Calculated properties

- triiron aluminide (I4/mmm, No. 139), -3% biaxial strain in the (001) plane: vdW-DF-cx magnetic moment per atom 1.5 Bohr magnetons per atom; vs experiment: unstrained Fe3Al (Fm-3m): saturation moment per atom 1.3 μB
- Fe2Ir3 (C2/m, No. 12), spins parallel: DFT (PBEsol) magnetic moment per atom 0.9 Bohr magnetons per atom